Relaxed structures from a DFT study of an O vacancy near the interface of amorphous Al2O3 on ZnO(11-20)

They can include metastable forms and reference structures, such as a clean host or a free molecule. Learned potentials proposed many of the starting structures, and made any amorphous part.

A periodic cell (Al50O138Zn64), relaxed in r2SCAN:
252
Lattice="11.2082 0 0 0 10.4233 0 0 0 24.4161" pbc="T T T"
O 7.524 0.19 0.331
O 7.533 5.165 0.496
O 3.939 7.209 0.526
O 10.053 1.623 0.608
Zn 3.774 5.219 0.646
Zn 7.558 7.18 0.612
Zn 9.523 10.178 0.574
O 3.748 2.116 0.846
Zn 1.827 2.639 0.825
O 1.84 4.632 0.767
O 9.529 7.277 0.821
Zn 1.956 7.914 0.776
O 2.008 9.817 0.796
Zn 3.732 0.119 0.935
Zn 9.382 5.17 0.974
Zn 6.753 0.189 2.208
O 6.716 2.17 2.151
Zn 6.628 5.133 2.222
Zn 10.382 2.475 2.294
O 4.715 4.66 2.276
Zn 4.846 7.85 2.265
O 4.909 9.845 2.299
O 10.36 9.761 2.338
Zn 1.01 10.407 2.329
O 1.091 1.963 2.446
Zn 4.862 2.693 2.393
O 10.414 4.481 2.412
O 1.118 7.188 2.446
O 6.646 7.173 2.37
Zn 10.459 7.811 2.426
Zn 1.036 5.24 2.482
Zn 7.624 2.609 3.833
O 7.601 9.826 3.815
O 7.592 4.587 3.873
O 3.909 7.234 3.903
Zn 7.618 7.829 3.904
Zn 3.914 10.413 3.938
O 3.928 1.973 3.959
O 9.481 1.955 3.952
Zn 2.058 2.587 4.021
O 2.037 4.569 4.016
Zn 9.458 5.178 4.019
Zn 3.884 5.259 3.952
O 9.48 7.153 4.006
Zn 2.043 7.853 4.032
O 2.034 9.82 3.967
Zn 9.481 10.398 3.964
O 6.733 1.96 5.497
O 4.837 4.581 5.543
Zn 6.709 5.21 5.512
Zn 4.854 7.801 5.543
O 4.855 9.777 5.54
Zn 6.724 10.402 5.498
O 1.105 1.955 5.625
Zn 4.871 2.599 5.566
Zn 10.442 2.565 5.559
O 10.44 4.545 5.598
Zn 1.095 5.186 5.632
O 1.105 7.165 5.63
O 6.721 7.186 5.565
Zn 10.439 7.784 5.601
O 10.434 9.765 5.576
Zn 1.096 10.401 5.589
Zn 7.67 2.553 7.122
O 7.649 4.535 7.116
O 7.656 9.75 7.118
O 3.933 1.944 7.17
O 9.536 1.921 7.196
Zn 2.061 2.564 7.232
O 2.051 4.543 7.229
Zn 9.52 5.149 7.235
Zn 3.914 5.176 7.178
O 9.519 7.13 7.22
O 3.925 7.155 7.169
Zn 2.054 7.778 7.242
Zn 7.655 7.773 7.189
O 2.048 9.756 7.195
Zn 3.918 10.387 7.154
Zn 9.524 10.365 7.226
Zn 6.729 5.148 8.736
O 6.764 1.903 8.761
Zn 10.483 2.51 8.812
Zn 4.902 2.551 8.769
O 4.858 4.532 8.791
O 10.466 4.491 8.836
O 6.738 7.127 8.836
Zn 10.477 7.743 8.817
Zn 4.869 7.764 8.786
O 4.871 9.739 8.752
O 10.462 9.72 8.845
Zn 6.748 10.343 8.767
Zn 1.114 10.368 8.82
O 1.157 1.926 8.869
Zn 1.121 5.129 8.864
O 1.139 7.114 8.871
O 7.683 4.475 10.303
O 7.707 9.67 10.342
Zn 3.905 10.364 10.345
O 9.595 1.817 10.442
O 3.992 1.925 10.386
Zn 7.737 2.494 10.353
Zn 3.923 5.128 10.409
O 3.959 7.109 10.411
O 9.565 7.058 10.421
Zn 7.7 7.703 10.449
O 2.051 9.703 10.4
Zn 2.121 2.534 10.485
O 2.051 4.526 10.486
Zn 9.557 5.063 10.495
Zn 2.089 7.738 10.468
Zn 9.584 10.242 10.552
O 4.932 9.727 11.902
O 6.802 1.818 12.021
Zn 10.638 2.358 12.013
Zn 6.826 5.074 11.978
Zn 4.876 7.735 12.044
Zn 6.824 10.21 12.043
O 1.312 1.781 12.144
Zn 4.897 2.477 12.052
O 10.533 4.338 12.087
O 4.923 4.5 12.053
Zn 10.466 7.598 12.083
Zn 1.205 10.23 12.143
Zn 1.163 5.083 12.218
O 1.223 7.143 12.242
O 6.729 7.056 12.218
O 10.531 9.584 12.212
O 8.016 4.117 13.126
O 9.217 6.497 13.199
O 8.078 9.247 13.171
O 2.671 9.401 13.208
O 9.309 1.528 13.422
O 3.74 1.602 13.373
Al 7.757 2.433 13.413
O 2.488 4.167 13.362
O 3.763 6.771 13.397
Al 4.028 5.012 13.549
Al 4.162 10.314 13.486
Al 7.844 7.548 13.571
Al 2.296 7.748 13.588
Al 2.186 2.406 13.744
Al 9.662 4.814 13.658
Al 9.59 9.932 13.909
O 0.573 2.873 14.366
O 0.201 5.534 14.373
O 5.539 9.969 14.448
O 11.093 0.257 14.627
O 6.783 2.001 14.81
O 4.913 4.234 14.845
O 9.932 8.328 14.845
Al 10.393 1.948 14.857
O 9.517 3.707 15.103
O 1.363 8.113 15.101
Al 11.142 7.065 15.171
Al 1.256 4.337 15.338
O 7.495 7.322 15.323
Al 6.782 0.268 15.376
O 8.543 10.382 15.515
O 2.7 5.55 15.731
Al 0.981 9.852 15.733
O 2.422 0.357 15.751
O 2.514 2.99 15.774
Al 6.159 3.228 15.941
Al 3.774 4.169 16.246
O 6.863 4.862 16.251
O 4.947 7.727 16.322
Al 8.949 7.792 16.273
Al 6.268 6.526 16.421
O 10.126 1.813 16.622
O 10.279 6.647 16.654
Al 9.942 3.566 16.818
Al 3.156 1.522 16.863
O 4.652 2.706 16.932
O 0.345 4.348 16.926
Al 3.404 6.759 16.98
O 6.319 0.088 17.062
Al 9.435 0.179 17.092
O 11.073 9.726 17.234
O 7.279 2.758 17.352
O 4.546 5.401 17.453
Al 5.003 9.144 17.609
O 8.682 8.796 17.678
O 1.689 6.837 17.75
O 3.934 0.1 17.883
Al 7.41 4.593 17.919
Al 0.145 5.924 18.015
O 7.178 6.584 17.996
Al 7.01 1.273 18.224
O 9.174 4.444 18.186
O 2.123 1.633 18.427
O 3.842 7.923 18.397
O 8.659 0.741 18.629
O 2.753 4.201 18.85
Al 7.567 8.083 18.868
Al 11.065 9.038 18.898
Al 4.486 4.519 19.018
Al 1.295 3.087 19.091
O 6.12 9.1 19.134
Al 2.798 0.176 19.201
O 6.244 4.188 19.234
O 10.633 7.313 19.159
Al 2.334 7.69 19.157
O 1.6 9.278 19.328
O 10.837 2.417 19.383
O 0.359 4.786 19.455
Al 9.934 3.965 19.795
O 6.258 1.483 19.91
Al 9.657 1.286 20.095
O 10.365 9.979 20.236
O 8.604 2.775 20.351
Al 5.687 10.264 20.416
Al 6.929 3.151 20.525
O 2.185 6.686 20.506
O 8.125 7.705 20.494
Al 2.306 4.844 20.654
Al 9.766 6.908 20.692
O 3.89 10.327 20.664
O 1.787 3.062 20.849
O 4.181 4.785 20.759
O 9.41 5.185 20.998
O 6.833 4.38 21.841
O 11.018 7.55 21.791
O 6.622 9.641 21.805
O 10.13 1.259 21.995
Al 10.865 10.029 21.99
O 1.373 0.232 22.056
Al 5.244 5.12 22.106
Al 7.114 7.779 22.085
Al 1.664 2.04 22.213
O 5.461 6.884 22.172
Al 1.59 7.091 22.169
Al 3.125 10.156 22.349
O 1.831 5.278 22.355
O 2.915 8.311 22.562
O 3.312 1.62 22.743
Al 8.561 4.903 22.658
O 8.475 6.807 22.794
O 8.641 3.221 23.335
Al 10.117 2.306 23.435
Al 4.553 7.941 23.418
O 10.158 9.228 23.411
O 0.681 2.914 23.456
O 4.507 4.282 23.492
O 10.273 5.227 23.597
Al 10.25 7.369 23.554
O 4.555 9.849 23.552
Al 6.375 10.028 23.561
Al 4.551 2.505 23.694
Al 0.826 4.982 23.735
O 0.866 6.95 23.925
O 6.453 8.264 23.865
Zn 7.098 2.315 24.286

A periodic cell (Al50O138Zn64, charge +2), relaxed in HSE06:
252
Lattice="11.2082 0 0 0 10.4233 0 0 0 24.4161" pbc="T T T"
O 7.487 0.238 0.238
Zn 7.639 6.915 0.444
O 4.045 7.285 0.536
Zn 9.491 0.089 0.556
O 9.665 7.279 0.604
O 9.782 2.055 0.733
Zn 7.817 2.925 0.66
Zn 3.824 0.145 0.848
O 3.941 2.141 0.805
Zn 4.084 5.337 0.763
Zn 2.118 7.959 0.839
O 2.08 9.87 0.791
O 7.844 4.898 0.94
Zn 9.747 5.274 0.905
O 2.166 4.827 1.002
Zn 2.075 2.827 1.228
Zn 6.809 0.204 2.163
O 6.863 2.204 2.213
O 10.365 9.884 2.212
Zn 1.079 0.001 2.334
O 6.796 7.237 2.252
Zn 4.987 7.932 2.28
O 4.966 9.914 2.27
Zn 4.992 2.732 2.402
O 4.918 4.693 2.372
Zn 10.461 7.924 2.36
Zn 10.503 2.671 2.469
O 10.586 4.643 2.525
Zn 6.784 5.266 2.527
O 1.138 7.352 2.452
O 1.127 1.986 2.56
Zn 1.169 5.42 2.618
O 7.65 9.886 3.784
Zn 3.965 0.044 3.928
Zn 9.537 0.026 3.942
O 4.001 2.031 3.931
O 9.542 7.25 3.94
O 3.984 7.279 3.861
Zn 7.674 7.896 3.888
O 9.554 1.998 4.011
Zn 7.711 2.648 3.98
Zn 3.975 5.303 4.013
O 2.082 9.883 3.971
O 2.141 4.613 4.091
O 7.725 4.609 4.074
Zn 9.562 5.274 4.092
Zn 2.12 7.923 4.063
Zn 2.136 2.634 4.155
O 6.758 1.969 5.541
O 6.765 7.232 5.524
O 4.884 9.808 5.519
O 10.467 9.799 5.545
Zn 6.758 10.414 5.503
Zn 1.129 0.007 5.611
Zn 4.909 2.627 5.6
Zn 10.492 2.61 5.645
O 4.899 4.609 5.593
Zn 6.756 5.256 5.649
O 1.154 7.203 5.615
Zn 4.89 7.835 5.559
Zn 10.486 7.822 5.598
O 1.146 1.981 5.681
O 10.51 4.588 5.657
Zn 1.157 5.225 5.702
O 7.679 9.763 7.112
O 9.554 1.929 7.222
O 3.957 1.956 7.172
Zn 7.692 2.562 7.184
O 7.692 4.543 7.201
Zn 3.943 5.193 7.223
O 3.951 7.171 7.156
O 9.547 7.154 7.191
Zn 7.681 7.791 7.197
O 2.069 9.768 7.201
Zn 3.939 10.399 7.151
Zn 9.546 10.374 7.221
Zn 2.094 2.58 7.303
O 2.089 4.557 7.281
Zn 9.553 5.172 7.283
Zn 2.078 7.793 7.266
O 4.877 9.737 8.739
O 6.763 1.896 8.783
Zn 4.909 2.549 8.798
O 4.87 4.529 8.824
Zn 6.733 5.153 8.799
O 6.747 7.133 8.82
Zn 10.48 7.743 8.827
Zn 4.876 7.766 8.803
O 10.463 9.718 8.84
Zn 6.754 10.338 8.769
Zn 1.113 10.364 8.827
O 1.158 1.92 8.893
Zn 10.489 2.512 8.851
O 10.479 4.492 8.873
Zn 1.127 5.135 8.904
O 1.143 7.118 8.868
O 7.673 4.462 10.35
O 7.694 9.657 10.344
Zn 3.889 10.355 10.322
O 3.978 1.914 10.393
Zn 7.727 2.482 10.383
Zn 3.912 5.118 10.431
O 3.95 7.097 10.409
O 9.556 7.053 10.418
O 2.039 9.689 10.401
O 9.582 1.804 10.453
Zn 2.114 2.525 10.512
O 2.044 4.515 10.518
Zn 9.539 5.06 10.517
Zn 2.083 7.726 10.483
Zn 7.69 7.694 10.458
Zn 9.567 10.233 10.546
O 4.892 9.698 11.873
O 6.777 1.794 12.029
Zn 10.608 2.347 12.026
Zn 6.792 5.046 12.013
Zn 6.787 10.182 12.032
Zn 4.873 2.451 12.07
O 10.505 4.321 12.105
O 4.885 4.475 12.078
Zn 10.438 7.58 12.092
Zn 4.849 7.707 12.06
Zn 1.182 10.206 12.132
O 1.28 1.758 12.152
Zn 1.132 5.068 12.23
O 6.704 7.029 12.215
O 10.506 9.567 12.22
O 1.193 7.123 12.251
O 7.983 4.09 13.154
O 9.192 6.476 13.212
O 8.049 9.207 13.158
O 2.628 9.374 13.218
O 9.277 1.504 13.42
O 3.7 1.568 13.378
Al 7.728 2.406 13.419
O 2.435 4.141 13.395
O 3.722 6.743 13.403
Al 4.12 10.281 13.44
Al 3.975 4.986 13.553
Al 7.809 7.515 13.565
Al 2.259 7.723 13.595
Al 2.147 2.372 13.732
Al 9.629 4.791 13.66
Al 9.558 9.895 13.883
O 0.546 2.831 14.376
O 0.162 5.508 14.391
O 5.493 9.897 14.38
O 11.028 0.217 14.661
Al 10.355 1.921 14.842
O 6.714 1.954 14.786
O 4.851 4.179 14.838
O 9.896 8.297 14.872
O 9.497 3.68 15.098
O 1.324 8.091 15.11
Al 11.11 7.038 15.179
Al 6.727 0.204 15.288
Al 1.226 4.304 15.316
O 7.45 7.273 15.315
O 8.478 10.34 15.454
O 2.655 5.531 15.719
Al 0.94 9.822 15.741
O 2.359 0.336 15.793
O 2.476 2.961 15.793
Al 6.088 3.196 15.9
Al 3.719 4.156 16.23
O 6.808 4.818 16.2
O 4.908 7.687 16.302
Al 8.9 7.722 16.261
Al 6.216 6.479 16.403
O 10.073 1.78 16.6
O 10.244 6.608 16.671
Al 9.93 3.534 16.794
Al 3.107 1.511 16.867
O 0.326 4.314 16.938
Al 3.358 6.747 16.949
Al 9.405 0.113 16.959
O 4.597 2.731 16.994
O 6.246 10.414 16.962
O 7.217 2.699 17.299
O 11.025 9.738 17.274
O 4.508 5.399 17.418
Al 4.958 9.101 17.549
O 1.639 6.837 17.712
O 8.643 8.722 17.66
Al 7.356 4.541 17.848
O 3.933 0.095 17.856
Al 0.134 5.915 17.969
O 7.155 6.492 17.977
Al 6.9 1.184 18.072
O 9.105 4.378 18.155
O 3.759 7.939 18.347
O 8.566 0.666 18.455
O 2.127 1.621 18.471
O 2.663 4.227 18.78
Al 7.565 7.976 18.847
Al 4.421 4.429 18.909
Al 1.281 3.094 19.043
Al 11.019 9.14 18.963
O 6.177 4.102 19.136
Al 2.251 7.712 19.103
O 6.123 8.991 19.061
Al 2.813 0.142 19.18
O 10.798 2.465 19.241
O 10.622 7.421 19.219
O 1.549 9.308 19.333
O 0.276 4.855 19.453
Al 9.563 1.337 19.697
Al 9.911 3.977 19.729
O 6.25 1.356 19.799
O 8.581 2.691 20.334
Al 6.841 2.989 20.332
Al 5.718 10.135 20.337
O 10.337 10.262 20.347
O 2.084 6.718 20.462
O 8.125 7.61 20.519
O 4.102 4.747 20.644
Al 2.256 4.88 20.59
O 3.954 10.191 20.564
Al 9.796 6.865 20.688
O 1.682 3.139 20.834
O 9.342 5.143 20.952
O 6.61 4.156 21.667
O 6.649 9.552 21.748
O 1.532 0.186 21.9
O 10.946 7.441 21.909
Al 10.999 0.021 22.041
Al 5.119 5.08 21.99
Al 7.032 7.62 22.034
O 5.362 6.833 22.098
Al 1.621 2.018 22.156
Al 1.658 7.108 22.156
Al 3.249 10.151 22.235
Al 8.199 4.732 22.281
O 3.472 1.56 22.448
O 2.032 5.366 22.363
O 10.942 1.776 22.453
O 2.971 8.325 22.542
O 8.055 6.386 22.844
O 8.518 3.285 23.198
Al 4.571 7.937 23.375
O 10.325 9.544 23.406
O 4.549 4.333 23.493
O 4.658 9.857 23.503
Al 6.466 9.875 23.509
Al 3.71 2.807 23.605
Al 10.146 2.838 23.605
O 1.888 3.055 23.643
Al 10.628 7.795 23.634
O 6.49 8.151 23.805
O 10.833 4.433 23.915
Al 1.307 4.891 23.853
O 1.004 6.998 23.948

A periodic cell (Al50O138Zn64, charge +1, net moment 1 μB), relaxed in HSE06:
252
Lattice="11.2082 0 0 0 10.4233 0 0 0 24.4161" pbc="T T T"
O 7.431 0.191 0.322
Zn 7.708 2.805 0.498
O 3.938 7.207 0.507
Zn 9.432 10.24 0.541
O 9.723 1.802 0.637
Zn 3.809 5.223 0.645
Zn 7.547 7.047 0.567
O 1.859 4.643 0.741
O 3.803 2.122 0.803
Zn 1.851 2.649 0.791
O 7.605 4.877 0.762
O 9.511 7.251 0.799
Zn 1.969 7.935 0.755
O 2.011 9.839 0.767
Zn 3.745 0.109 0.899
Zn 9.492 5.214 0.957
Zn 6.737 0.189 2.191
O 6.766 2.209 2.173
Zn 10.421 2.51 2.337
O 4.715 4.669 2.29
O 6.664 7.174 2.327
Zn 4.856 7.863 2.254
O 10.336 9.813 2.268
O 4.896 9.859 2.291
Zn 1.018 10.395 2.316
O 1.096 1.963 2.393
Zn 4.872 2.711 2.382
O 10.459 4.508 2.432
Zn 6.612 5.174 2.41
O 1.11 7.223 2.416
Zn 10.447 7.856 2.397
Zn 1.071 5.273 2.478
O 7.593 9.847 3.8
O 3.94 1.987 3.933
Zn 7.65 2.623 3.921
O 3.917 7.245 3.887
Zn 7.62 7.847 3.896
O 2.025 9.832 3.949
Zn 3.908 10.422 3.944
Zn 9.481 10.405 3.947
O 9.498 1.962 3.96
Zn 2.059 2.59 4.002
O 2.04 4.574 4.008
O 7.623 4.591 3.977
Zn 9.485 5.207 4.035
Zn 3.878 5.27 3.979
O 9.488 7.185 3.976
Zn 2.046 7.861 4.019
O 6.723 1.96 5.522
O 4.846 9.788 5.537
Zn 6.719 10.399 5.51
O 1.117 1.964 5.603
Zn 4.861 2.605 5.575
Zn 10.454 2.577 5.584
O 4.837 4.591 5.556
O 10.449 4.557 5.609
Zn 1.103 5.192 5.641
Zn 6.705 5.229 5.593
O 1.112 7.174 5.612
O 6.723 7.207 5.552
Zn 4.849 7.811 5.552
Zn 10.443 7.791 5.599
O 10.43 9.774 5.553
Zn 1.095 10.406 5.59
O 7.654 9.759 7.122
O 9.537 1.927 7.199
O 3.933 1.951 7.174
Zn 2.06 2.567 7.234
Zn 7.668 2.555 7.159
O 2.05 4.548 7.233
O 7.653 4.538 7.163
Zn 3.912 5.181 7.205
O 9.523 7.14 7.21
O 3.927 7.161 7.171
Zn 2.052 7.781 7.243
Zn 7.657 7.782 7.199
O 2.044 9.762 7.188
Zn 3.916 10.391 7.17
Zn 9.526 10.368 7.223
Zn 9.524 5.157 7.253
O 6.759 1.907 8.785
Zn 10.482 2.515 8.827
Zn 4.896 2.554 8.789
O 4.851 4.537 8.812
O 10.466 4.497 8.848
Zn 6.722 5.156 8.78
O 6.74 7.137 8.839
Zn 10.476 7.745 8.824
Zn 4.867 7.769 8.802
O 4.866 9.744 8.762
O 10.46 9.724 8.84
Zn 6.746 10.346 8.783
Zn 1.115 10.369 8.826
O 1.156 1.929 8.864
Zn 1.122 5.133 8.879
O 1.141 7.12 8.869
O 7.671 4.484 10.339
O 9.589 1.824 10.449
O 3.992 1.929 10.404
Zn 7.728 2.502 10.386
Zn 3.921 5.133 10.443
O 3.965 7.115 10.427
O 9.563 7.066 10.425
O 2.054 9.707 10.402
O 7.699 9.675 10.358
Zn 3.91 10.366 10.371
Zn 2.121 2.535 10.487
O 2.05 4.529 10.498
Zn 9.545 5.071 10.505
Zn 2.094 7.741 10.473
Zn 7.697 7.709 10.466
Zn 9.576 10.251 10.549
O 4.929 9.726 11.931
Zn 10.626 2.364 12.025
Zn 6.809 5.077 12.018
O 1.303 1.784 12.142
O 6.798 1.827 12.052
Zn 4.889 2.484 12.081
O 10.526 4.341 12.089
O 4.903 4.509 12.093
Zn 10.464 7.609 12.088
Zn 4.878 7.732 12.072
Zn 1.205 10.231 12.146
Zn 6.819 10.219 12.061
Zn 1.157 5.086 12.228
O 1.222 7.149 12.243
O 6.739 7.063 12.241
O 10.524 9.594 12.212
O 8.014 4.118 13.141
O 9.225 6.502 13.213
O 8.072 9.256 13.193
O 2.664 9.402 13.22
O 9.303 1.524 13.434
O 3.723 1.596 13.384
Al 7.759 2.439 13.442
O 2.469 4.166 13.392
O 3.754 6.773 13.411
Al 4.152 10.313 13.508
Al 4.005 5.017 13.594
Al 7.86 7.556 13.587
Al 2.29 7.749 13.59
Al 2.173 2.398 13.734
Al 9.661 4.815 13.652
Al 9.592 9.941 13.904
O 0.573 2.867 14.365
O 0.206 5.534 14.361
O 5.52 9.975 14.478
O 11.091 0.263 14.626
O 6.786 1.993 14.833
O 9.942 8.339 14.835
Al 10.393 1.949 14.854
O 4.907 4.205 14.858
O 9.518 3.703 15.085
O 1.356 8.111 15.096
Al 11.138 7.062 15.15
Al 1.272 4.335 15.307
O 7.523 7.329 15.342
Al 6.782 0.257 15.385
O 8.543 10.366 15.532
O 2.727 5.547 15.704
Al 0.979 9.848 15.718
O 2.419 0.344 15.769
O 2.505 2.983 15.793
Al 6.14 3.219 15.953
Al 3.767 4.156 16.253
O 6.847 4.856 16.258
O 4.974 7.703 16.341
Al 8.977 7.829 16.273
Al 6.309 6.531 16.429
O 10.121 1.829 16.615
O 10.29 6.66 16.642
Al 9.951 3.583 16.787
Al 3.148 1.517 16.867
O 0.348 4.362 16.892
O 4.637 2.705 16.962
Al 3.427 6.745 16.974
O 6.33 0.06 17.073
Al 9.444 0.204 17.082
O 11.068 9.742 17.218
O 7.254 2.748 17.362
O 4.517 5.373 17.475
Al 5.009 9.132 17.608
O 1.713 6.813 17.724
O 8.703 8.779 17.711
O 3.954 0.097 17.883
Al 7.396 4.573 17.917
Al 0.172 5.912 17.969
O 7.178 6.56 18.02
Al 7.007 1.255 18.218
O 9.164 4.43 18.157
O 2.127 1.609 18.442
O 3.831 7.93 18.386
O 8.661 0.746 18.619
O 2.735 4.164 18.873
Al 7.572 8.063 18.873
Al 11.064 9.056 18.867
Al 4.47 4.465 19.007
Al 1.293 3.058 19.094
O 10.686 7.325 19.125
Al 2.32 7.676 19.13
O 6.124 9.072 19.143
Al 2.809 0.147 19.183
O 6.229 4.16 19.233
O 1.596 9.268 19.311
O 10.835 2.404 19.364
O 0.354 4.777 19.419
Al 9.942 3.958 19.74
O 6.279 1.453 19.922
Al 9.657 1.282 20.072
O 10.349 9.972 20.221
O 8.621 2.783 20.346
Al 5.688 10.238 20.412
Al 6.935 3.124 20.501
O 2.164 6.675 20.485
O 8.149 7.684 20.506
Al 2.288 4.827 20.636
Al 9.812 6.927 20.613
O 3.892 10.313 20.66
O 4.161 4.745 20.752
O 1.725 3.056 20.87
O 9.438 5.218 20.924
O 6.839 4.372 21.801
O 10.991 7.581 21.784
O 6.619 9.594 21.803
O 1.344 0.165 22.034
O 10.152 1.243 21.996
Al 10.836 9.982 21.969
Al 5.25 5.101 22.055
O 5.441 6.861 22.139
Al 1.588 7.095 22.137
Al 7.093 7.733 22.06
Al 1.561 1.977 22.183
O 1.833 5.283 22.343
Al 3.105 10.131 22.32
Al 8.599 4.906 22.503
O 2.918 8.295 22.544
O 3.219 1.591 22.723
O 8.379 6.721 22.85
O 8.674 3.286 23.218
Al 10.096 2.319 23.404
Al 4.543 7.919 23.388
O 10.103 9.232 23.414
O 0.652 2.828 23.496
O 4.56 4.27 23.481
Al 10.246 7.369 23.542
O 4.559 9.843 23.524
Al 4.423 2.519 23.603
O 10.302 5.262 23.558
Al 6.375 9.943 23.552
Al 0.848 5.049 23.735
O 0.869 6.978 23.9
O 6.429 8.194 23.86
